Relaxed structures from a DFT study of Si on Sb's site at the Ga core of the 30° Shockley partial in GaSb (F-43m)

They can include metastable forms and reference structures, such as a clean host or a free molecule. Learned potentials proposed many of the starting structures, and made any amorphous part.

The defect in the dipole's cell (Ga288Sb287Si), relaxed in r2SCAN:
576
Lattice="23.1983 -21.2788 1.0439 21.9976 21.2788 -0.9209 0 0 17.3492" pbc="T T T"
Sb 13.516 10.183 -0.388
Ga 31.093 11.039 -0.293
Sb 18.607 6.639 -0.198
Sb 26.151 6.624 -0.157
Ga 21.12 7.511 -0.163
Ga 28.657 7.496 -0.2
Sb 28.601 10.149 -0.225
Sb 21.09 10.167 -0.178
Ga 23.599 11.043 -0.172
Ga 16.042 11.056 -0.25
Sb 16.069 13.722 -0.22
Ga 26.097 14.583 -0.167
Sb 23.715 3.086 -0.076
Ga 18.674 3.984 -0.125
Ga 26.212 3.971 -0.099
Sb 23.595 13.702 -0.136
Ga 18.593 14.597 -0.148
Sb 26.122 17.241 -0.088
Sb 18.657 17.257 -0.057
Ga 21.18 18.154 -0.031
Ga 16.461 0.449 0.059
Ga 23.832 0.433 0.054
Sb 14.018 -0.484 0.15
Ga 14.036 -3.148 0.306
Ga 29.066 -3.091 0.265
Sb 31.691 -7.499 0.434
Sb 34.225 -3.872 0.434
Ga 11.611 -6.835 0.504
Ga 34.209 -6.558 0.535
Sb 11.628 -4.219 0.509
Sb 9.084 -7.602 0.645
Ga 6.611 -3.134 0.77
Ga 36.769 -3.023 0.929
Sb 6.651 -0.454 0.932
Ga 4.215 0.48 1.045
Sb 44.595 -0.457 1.181
Ga 42.119 0.449 1.249
Sb 4.565 3.122 1.304
Sb 36.924 -0.377 1.411
Ga 7.121 3.99 1.373
Sb 7.178 6.652 1.478
Ga 37.301 4.072 1.62
Sb 37.314 6.706 1.706
Ga 9.715 7.503 1.691
Sb 12.36 3.045 1.831
Sb 32.351 10.15 1.84
Ga 12.255 11.101 1.753
Sb 34.814 3.259 1.865
Ga 14.867 3.977 1.949
Sb 14.812 6.637 1.862
Sb 17.312 10.179 1.933
Sb 10.367 -0.676 2.004
Ga 29.961 3.991 2.023
Sb 22.38 6.626 2.015
Sb 29.94 6.644 1.952
Ga 17.331 7.518 1.956
Ga 24.886 7.5 2.007
Ga 32.472 7.493 1.984
Sb 24.849 10.156 1.993
Ga 27.352 11.028 1.954
Ga 19.829 11.053 1.987
Sb 19.841 13.713 2.025
Sb 27.336 13.682 1.982
Ga 22.353 14.595 2.043
Sb 32.523 -0.425 2.135
Sb 19.944 3.093 2.068
Sb 27.475 3.091 2.071
Ga 22.448 3.971 2.08
Sb 22.402 17.254 2.132
Ga 24.91 18.15 2.108
Sb 25.136 -0.451 2.213
Ga 20.097 0.443 2.243
Ga 27.629 0.44 2.172
Ga 22.76 -17.265 2.346
Sb 17.61 -0.45 2.289
Ga 12.735 0.437 2.263
Sb 20.258 -18.164 2.383
Sb 22.828 -14.609 2.432
Ga 25.339 -13.724 2.441
Ga 22.827 -6.641 2.441
Sb 22.77 -3.986 2.371
Ga 17.753 -3.105 2.397
Ga 25.274 -3.104 2.376
Ga 17.812 -13.714 2.507
Sb 17.846 -11.063 2.526
Sb 25.367 -11.065 2.474
Ga 20.342 -10.18 2.476
Ga 27.882 -10.184 2.52
Sb 20.326 -7.525 2.458
Sb 27.877 -7.524 2.494
Ga 15.31 -6.668 2.539
Sb 15.272 -4.011 2.483
Sb 30.354 -3.974 2.477
Ga 32.862 -3.041 2.53
Ga 30.392 -6.633 2.576
Ga 10.338 -3.266 2.615
Sb 32.94 -11.095 2.685
Ga 12.842 -10.234 2.679
Sb 12.834 -7.589 2.696
Sb 35.475 -7.497 2.739
Ga 34.801 0.74 2.668
Ga 7.832 -6.722 2.826
Sb 7.843 -4.076 2.884
Ga 38.008 -6.647 2.98
Ga 8.111 0.452 2.993
Sb 38.061 -3.984 3.071
Ga 40.61 -3.122 3.163
Sb 3.05 -0.459 3.218
Ga 0.577 0.456 3.285
Sb 40.882 -0.468 3.401
Ga 38.414 0.408 3.508
Sb 8.431 3.069 3.528
Sb 38.527 3.096 3.735
Ga 10.998 3.886 3.923
Sb 10.994 6.577 3.893
Ga 35.894 7.483 3.86
Ga 33.631 4.375 3.988
Si 33.594 6.757 3.971
Ga 13.515 7.503 4.005
Sb 13.516 10.183 3.95
Ga 31.117 11.043 4.02
Sb 18.601 6.632 4.141
Ga 28.655 7.499 4.114
Sb 28.614 10.157 4.107
Ga 16.039 11.064 4.089
Sb 16.058 13.732 4.121
Sb 16.152 3.091 4.162
Sb 31.259 3.127 4.161
Ga 18.667 3.975 4.216
Ga 26.211 3.97 4.232
Sb 26.152 6.625 4.172
Ga 21.115 7.508 4.175
Sb 21.089 10.166 4.158
Ga 23.599 11.046 4.164
Sb 23.606 13.706 4.199
Ga 18.583 14.599 4.196
Ga 26.113 14.59 4.168
Sb 26.159 17.252 4.245
Ga 31.291 0.446 4.313
Sb 23.717 3.088 4.258
Sb 18.638 17.258 4.293
Ga 21.158 18.153 4.314
Sb 21.393 -0.451 4.397
Sb 28.822 -0.441 4.394
Ga 16.293 0.445 4.428
Ga 23.881 0.436 4.374
Sb 23.996 -18.159 4.51
Ga 26.518 -17.259 4.524
Ga 21.506 -3.106 4.53
Sb 13.792 -0.477 4.544
Ga 19.009 -17.27 4.568
Sb 19.074 -14.612 4.647
Sb 26.592 -14.603 4.614
Ga 21.573 -13.724 4.608
Sb 21.596 -11.066 4.641
Ga 24.102 -10.182 4.638
Sb 24.089 -7.524 4.62
Ga 19.065 -6.655 4.628
Ga 26.599 -6.644 4.647
Sb 19.015 -3.998 4.562
Sb 26.548 -3.988 4.567
Ga 14.009 -3.128 4.646
Ga 29.056 -3.087 4.609
Ga 29.117 -13.722 4.68
Sb 29.155 -11.058 4.703
Ga 16.576 -10.208 4.703
Sb 16.574 -7.551 4.692
Sb 14.102 -11.142 4.799
Ga 31.681 -10.175 4.826
Sb 31.697 -7.498 4.769
Ga 11.548 -6.657 4.848
Sb 34.245 -3.874 4.767
Ga 34.218 -6.559 4.869
Sb 11.523 -3.985 4.861
Sb 9.075 -7.585 4.976
Ga 6.671 -3.147 5.101
Ga 36.812 -3.067 5.245
Sb 6.917 -0.479 5.21
Ga 34.891 0.732 5.176
Ga 4.418 0.453 5.336
Sb 44.508 -0.457 5.552
Ga 42.028 0.452 5.635
Sb 4.593 3.111 5.63
Sb 37.171 -0.448 5.692
Ga 7.136 3.982 5.692
Sb 7.189 6.647 5.803
Ga 37.328 4.074 5.921
Sb 34.849 3.238 6.04
Sb 37.325 6.708 5.959
Ga 9.722 7.502 6.022
Ga 32.471 7.497 5.983
Ga 12.255 11.102 6.09
Sb 12.321 3.027 6.188
Sb 14.799 6.621 6.205
Sb 32.352 10.151 6.168
Ga 14.847 3.954 6.294
Ga 29.951 3.998 6.291
Sb 22.382 6.626 6.35
Sb 29.945 6.651 6.261
Ga 17.321 7.508 6.293
Ga 24.887 7.499 6.337
Sb 17.308 10.171 6.267
Sb 24.848 10.154 6.327
Ga 19.828 11.046 6.323
Ga 27.352 11.024 6.282
Sb 27.33 13.677 6.325
Sb 32.751 -0.367 6.415
Sb 19.95 3.093 6.403
Sb 27.468 3.093 6.407
Ga 22.452 3.972 6.415
Sb 19.845 13.707 6.357
Ga 22.357 14.593 6.374
Ga 24.92 18.155 6.431
Ga 20.124 0.443 6.539
Sb 22.412 17.253 6.458
Sb 17.644 -0.455 6.56
Sb 25.1 -0.454 6.578
Ga 27.58 0.441 6.55
Sb 20.242 -18.162 6.724
Ga 22.749 -17.263 6.688
Sb 22.767 -3.988 6.714
Ga 17.755 -3.109 6.72
Ga 25.268 -3.106 6.716
Sb 22.822 -14.607 6.771
Ga 17.821 -13.71 6.819
Ga 25.333 -13.715 6.781
Sb 25.368 -11.057 6.811
Ga 20.344 -10.179 6.814
Sb 20.324 -7.524 6.801
Sb 27.887 -7.513 6.83
Ga 22.824 -6.643 6.782
Sb 15.276 -4.016 6.802
Sb 30.378 -3.952 6.808
Ga 12.568 0.421 6.763
Sb 17.848 -11.06 6.861
Ga 12.841 -10.236 6.948
Ga 27.885 -10.175 6.86
Ga 15.317 -6.672 6.86
Ga 30.406 -6.617 6.908
Ga 32.892 -3.003 6.851
Sb 32.942 -11.096 7.021
Sb 12.838 -7.593 6.957
Sb 35.471 -7.497 7.08
Ga 10.308 -3.261 7.139
Ga 7.826 -6.732 7.167
Ga 38 -6.644 7.331
Sb 7.819 -4.09 7.259
Sb 38.043 -3.979 7.437
Ga 40.586 -3.112 7.515
Sb 3.106 -0.452 7.478
Ga 7.939 0.479 7.498
Ga 0.63 0.458 7.562
Sb 10.291 -0.669 7.752
Sb 40.763 -0.449 7.797
Ga 38.274 0.487 7.944
Sb 8.392 3.092 7.885
Sb 38.502 3.144 8.083
Sb 10.983 6.584 8.235
Ga 36.102 7.546 8.171
Ga 10.976 3.897 8.272
Ga 33.654 4.024 8.286
Sb 33.609 6.676 8.251
Ga 13.509 7.504 8.343
Sb 13.516 10.183 8.286
Ga 31.095 11.036 8.336
Ga 28.66 7.495 8.428
Sb 28.602 10.148 8.442
Ga 16.042 11.056 8.425
Sb 16.17 3.088 8.497
Sb 31.184 3.129 8.477
Ga 18.673 3.984 8.55
Sb 18.607 6.639 8.477
Sb 26.153 6.625 8.503
Ga 21.12 7.511 8.511
Sb 21.089 10.168 8.496
Ga 23.599 11.044 8.5
Sb 16.069 13.721 8.453
Sb 23.595 13.702 8.538
Ga 18.593 14.597 8.527
Ga 26.097 14.583 8.505
Ga 31.408 0.488 8.555
Sb 23.714 3.087 8.597
Ga 26.211 3.972 8.567
Sb 26.122 17.241 8.587
Sb 18.658 17.256 8.617
Ga 21.18 18.154 8.644
Sb 21.341 -0.449 8.748
Sb 28.915 -0.442 8.69
Ga 16.461 0.449 8.734
Ga 23.832 0.433 8.727
Sb 24.007 -18.159 8.837
Ga 26.528 -17.262 8.848
Sb 14.018 -0.484 8.825
Ga 19.007 -17.266 8.913
Sb 26.598 -14.605 8.942
Ga 21.565 -13.725 8.945
Sb 19.002 -3.989 8.902
Sb 26.555 -3.983 8.902
Ga 21.496 -3.102 8.868
Ga 29.067 -3.091 8.939
Sb 19.061 -14.609 8.978
Ga 29.124 -13.733 9.01
Sb 21.598 -11.066 8.978
Sb 29.156 -11.065 9.038
Ga 16.583 -10.193 9.038
Ga 24.104 -10.181 8.977
Sb 16.564 -7.538 9.031
Sb 24.095 -7.523 8.956
Ga 19.058 -6.646 8.967
Ga 26.606 -6.641 8.982
Ga 14.036 -3.148 8.979
Sb 14.09 -11.077 9.125
Sb 31.691 -7.5 9.108
Sb 34.226 -3.874 9.107
Ga 31.68 -10.178 9.161
Ga 11.611 -6.835 9.173
Ga 34.209 -6.56 9.209
Sb 11.628 -4.219 9.182
Sb 9.085 -7.604 9.306
Ga 6.61 -3.134 9.445
Ga 36.772 -3.034 9.603
Sb 6.65 -0.454 9.608
Ga 4.214 0.481 9.72
Sb 44.596 -0.457 9.855
Ga 42.119 0.448 9.921
Sb 4.565 3.122 9.978
Ga 7.121 3.99 10.048
Sb 36.933 -0.39 10.084
Sb 7.177 6.652 10.153
Ga 37.314 4.056 10.296
Sb 37.348 6.693 10.333
Ga 9.714 7.503 10.366
Ga 32.376 7.554 10.448
Ga 12.255 11.1 10.428
Sb 12.36 3.045 10.506
Sb 34.829 3.22 10.496
Sb 14.812 6.637 10.537
Sb 32.344 10.194 10.496
Ga 14.867 3.977 10.624
Sb 29.897 6.634 10.607
Ga 17.331 7.518 10.631
Sb 17.312 10.179 10.608
Ga 27.351 11.029 10.619
Sb 10.367 -0.677 10.68
Sb 19.945 3.093 10.742
Sb 27.47 3.09 10.741
Ga 29.959 3.979 10.675
Sb 22.384 6.626 10.687
Ga 24.892 7.501 10.673
Sb 24.849 10.156 10.665
Ga 19.83 11.053 10.662
Sb 19.841 13.713 10.7
Sb 27.336 13.683 10.654
Ga 22.353 14.595 10.717
Sb 32.519 -0.434 10.806
Ga 27.627 0.437 10.844
Ga 22.449 3.972 10.753
Sb 22.403 17.253 10.807
Ga 24.91 18.15 10.783
Sb 25.134 -0.452 10.887
Ga 12.735 0.437 10.937
Ga 20.098 0.443 10.917
Ga 22.761 -17.265 11.02
Sb 22.77 -3.986 11.045
Ga 25.273 -3.105 11.049
Sb 17.61 -0.449 10.964
Sb 20.259 -18.165 11.054
Sb 22.825 -14.609 11.103
Ga 25.337 -13.724 11.114
Sb 25.366 -11.066 11.148
Ga 20.346 -10.179 11.149
Sb 20.327 -7.524 11.132
Ga 22.828 -6.641 11.115
Ga 17.753 -3.104 11.071
Ga 17.841 -13.712 11.169
Sb 17.849 -11.061 11.196
Ga 27.881 -10.185 11.194
Sb 27.876 -7.526 11.168
Ga 15.313 -6.666 11.211
Ga 30.391 -6.637 11.25
Sb 15.272 -4.01 11.157
Sb 30.352 -3.977 11.151
Ga 32.862 -3.049 11.204
Ga 12.853 -10.231 11.33
Ga 10.338 -3.268 11.288
Ga 34.808 0.711 11.34
Sb 32.94 -11.096 11.36
Sb 12.835 -7.587 11.367
Sb 35.476 -7.499 11.414
Ga 7.834 -6.728 11.492
Sb 7.844 -4.081 11.557
Ga 38.009 -6.652 11.655
Sb 38.064 -3.99 11.746
Ga 8.111 0.452 11.668
Ga 40.612 -3.125 11.838
Sb 3.05 -0.46 11.893
Ga 0.577 0.456 11.96
Sb 40.887 -0.47 12.076
Ga 38.418 0.396 12.183
Sb 8.431 3.068 12.203
Sb 38.536 3.086 12.41
Ga 36.11 7.553 12.525
Ga 10.998 3.885 12.597
Sb 10.994 6.577 12.568
Sb 13.516 10.182 12.625
Ga 33.635 4.171 12.662
Sb 33.587 6.777 12.653
Ga 13.514 7.503 12.679
Ga 31.103 11.044 12.694
Sb 16.152 3.091 12.836
Sb 31.213 3.093 12.835
Sb 18.604 6.632 12.816
Sb 26.15 6.625 12.845
Ga 21.12 7.508 12.85
Ga 28.648 7.511 12.786
Sb 21.091 10.166 12.832
Sb 28.604 10.163 12.781
Ga 23.601 11.045 12.838
Ga 16.039 11.063 12.764
Sb 16.058 13.731 12.797
Ga 26.114 14.589 12.842
Sb 23.718 3.089 12.933
Ga 18.668 3.975 12.891
Ga 26.213 3.969 12.907
Sb 23.607 13.705 12.873
Ga 18.583 14.598 12.871
Sb 26.159 17.251 12.92
Ga 23.882 0.437 13.049
Ga 31.281 0.414 12.987
Sb 18.638 17.257 12.97
Ga 21.158 18.152 12.989
Sb 28.809 -0.453 13.068
Sb 21.395 -0.449 13.072
Ga 16.294 0.445 13.103
Sb 23.996 -18.159 13.184
Ga 19.017 -17.271 13.243
Ga 26.518 -17.26 13.198
Sb 19.018 -3.992 13.237
Sb 26.544 -3.993 13.242
Ga 21.509 -3.103 13.205
Sb 13.792 -0.478 13.219
Sb 19.079 -14.614 13.321
Sb 26.589 -14.603 13.289
Ga 21.578 -13.725 13.283
Sb 21.596 -11.066 13.316
Ga 24.102 -10.183 13.313
Sb 24.087 -7.526 13.294
Ga 19.074 -6.647 13.302
Ga 26.598 -6.649 13.321
Ga 14.01 -3.128 13.321
Ga 29.051 -3.097 13.283
Ga 29.114 -13.723 13.355
Sb 29.154 -11.058 13.378
Ga 16.602 -10.187 13.377
Sb 16.582 -7.536 13.366
Sb 31.696 -7.499 13.444
Sb 34.245 -3.877 13.442
Sb 14.117 -11.091 13.472
Ga 31.68 -10.176 13.501
Ga 11.55 -6.66 13.522
Ga 34.218 -6.562 13.543
Sb 11.523 -3.987 13.535
Sb 9.075 -7.584 13.65
Ga 6.674 -3.152 13.775
Ga 36.815 -3.077 13.92
Sb 6.918 -0.482 13.884
Ga 34.897 0.706 13.853
Ga 4.418 0.451 14.01
Sb 44.509 -0.457 14.227
Ga 42.029 0.451 14.311
Sb 4.593 3.11 14.304
Sb 37.181 -0.46 14.37
Ga 7.136 3.982 14.366
Sb 7.189 6.647 14.477
Ga 37.342 4.061 14.593
Sb 37.358 6.697 14.676
Ga 9.721 7.502 14.697
Sb 34.872 3.201 14.759
Ga 12.255 11.102 14.765
Sb 12.321 3.026 14.862
Sb 14.8 6.621 14.879
Ga 32.37 7.564 14.879
Sb 17.309 10.171 14.942
Sb 32.343 10.202 14.863
Ga 14.847 3.953 14.969
Ga 29.951 3.984 14.988
Sb 22.387 6.626 15.026
Sb 29.89 6.638 14.955
Ga 17.322 7.508 14.967
Ga 24.894 7.499 15.019
Sb 24.848 10.154 15.004
Ga 19.828 11.046 14.998
Ga 27.35 11.025 14.966
Sb 19.846 13.706 15.032
Sb 27.33 13.677 15.001
Ga 22.358 14.593 15.049
Sb 32.747 -0.375 15.091
Sb 19.951 3.094 15.078
Sb 27.464 3.09 15.085
Ga 22.453 3.972 15.091
Sb 22.412 17.252 15.133
Ga 24.92 18.155 15.106
Sb 17.645 -0.454 15.235
Ga 20.125 0.443 15.214
Ga 27.578 0.436 15.228
Sb 25.098 -0.455 15.253
Sb 20.244 -18.163 15.401
Ga 22.751 -17.263 15.364
Sb 22.82 -14.607 15.449
Sb 22.766 -3.988 15.389
Ga 17.756 -3.108 15.395
Ga 25.268 -3.107 15.391
Ga 12.569 0.421 15.438
Ga 17.848 -13.709 15.505
Ga 25.331 -13.716 15.457
Sb 17.851 -11.058 15.54
Sb 25.367 -11.058 15.486
Ga 20.347 -10.178 15.491
Ga 27.884 -10.176 15.535
Sb 20.325 -7.523 15.476
Sb 27.886 -7.515 15.505
Ga 15.319 -6.67 15.538
Ga 22.825 -6.643 15.458
Sb 15.276 -4.014 15.477
Sb 30.376 -3.955 15.483
Ga 32.891 -3.01 15.527
Ga 12.853 -10.234 15.645
Sb 12.839 -7.591 15.635
Ga 30.405 -6.62 15.584
Sb 32.942 -11.096 15.696
Sb 35.47 -7.497 15.756
Ga 7.828 -6.738 15.849
Ga 10.308 -3.263 15.814
Sb 7.82 -4.095 15.935
Ga 38 -6.645 16.008
Sb 38.042 -3.981 16.116
Ga 40.585 -3.112 16.19
Sb 3.107 -0.453 16.153
Ga 0.63 0.458 16.238
Ga 7.939 0.478 16.172
Sb 10.291 -0.669 16.425
Sb 40.764 -0.449 16.473
Ga 38.276 0.489 16.624
Sb 8.393 3.091 16.559
Sb 38.504 3.146 16.766
Ga 10.976 3.897 16.947
Sb 10.983 6.584 16.909
Ga 36.102 7.546 16.874
Ga 33.656 4.025 16.988
Sb 33.613 6.677 17.03
Ga 13.509 7.504 17.017
Ga 31.409 0.488 17.234
Sb 16.17 3.088 17.172
Sb 31.186 3.128 17.17
Sb 21.341 -0.449 17.423
Sb 28.916 -0.442 17.367
Sb 24.008 -18.159 17.512
Ga 26.529 -17.262 17.523
Ga 21.496 -3.103 17.544
Ga 19.009 -17.265 17.589
Sb 26.598 -14.605 17.617
Ga 21.565 -13.724 17.627
Sb 24.095 -7.523 17.631
Ga 19.058 -6.646 17.643
Sb 19.002 -3.989 17.577
Sb 26.555 -3.983 17.577
Sb 19.062 -14.608 17.672
Ga 29.124 -13.733 17.685
Sb 21.599 -11.066 17.655
Sb 29.156 -11.065 17.713
Ga 16.583 -10.193 17.718
Ga 24.104 -10.181 17.653
Sb 16.564 -7.538 17.708
Ga 26.606 -6.641 17.657
Sb 14.09 -11.077 17.819
Ga 31.68 -10.178 17.836
